{"compound": "bulk GaN (P63mc) in which manganese occupies 2.78% of the gallium positions (impurity density 1.2×10²¹ cm⁻³)", "system": "periodic array of neutral dopants, at the undoped r2SCAN lattice, site symmetry 3m, no spin-orbit coupling", "method": "r2SCAN", "remark": "not checked against measurements", "centroid of the minority-spin Mn d resonance in the conduction band, measured from the valence band maximum [eV]": 3.86, "bottom of the minority-spin Mn d level in the conduction band above the valence band edge [eV]": 3.59, "E_top of the minority-spin Mn d conduction-band level − E_VBM [eV]": 4.47, "occupancy of the minority-spin Mn d level in the conduction band [%]": 0.0, "minority-spin Mn d conduction-band level weight on Mn [%]": 76}